Computed values

| Formula | Symmetry | Theory | Computed energy band gap [eV] |
|---|---|---|---|
| orthorhombic FrLaMnSe3 | Cmcm | HSE06 | 2.9 |
| tetragonal NbMo3 | P4/mmm | r2SCAN | 0.0 |
| trigonal ZrCu2As2 | P-3m1 | HSE06 | 0.0 |
| Tl2CuCl3F | Cmmm | HSE06 | 2.5 |
| tetragonal CaMg30CrO32 | P4/mmm | HSE06 | 2.8 |
| C14H12CoN4O5 | C2/m | r²SCAN+rVV10 | 0.7 |
| cubic Sr2PtScO6 | Fm-3m | HSE06 | 0.0 |
| hexagonal NaTlTe2 | P-6m2 | r²SCAN+rVV10 | 0.0 |
| tetragonal V5Si2As | I4/mcm | r2SCAN | 0.0 |
| monoclinic lithium chromium pyrophosphate (LiCrP2O7) | P21 | HSE06 | 4.7 |
| sulvanite-type copper tantalum telluride | - | HSE06 | 1.7 |
| CaSeO4 | Cmcm | r2SCAN | 4.6 |
| tetragonal ScIr2SiB | I4mm | HSE06 | 0.0 |
| monoclinic Ba4PtSBr2 | P2/m | r²SCAN+rVV10 | 0.0 |
| monoclinic Na2Mn(SO4)2 | C2/c | r²SCAN+U | 5.0 |
| tetragonal Sr4PbCl10 | I4/m | HSE06 | 5.7 |